DFT results

Compound, Symmetry, System, Functional, Result, measured
PbCdSSe, P2/m, -, r²SCAN, atomic volume 24.9 Å^3/atom, -
hexagonal WC, P-6m2, "+1.5% biaxial strain in the (11-20) plane, other dimensions held", HSEsol, calculated VBM–CBM gap 0.00 eV, "unstrained WC (P-6m2): band gap = 0 eV (a metal, no gap)"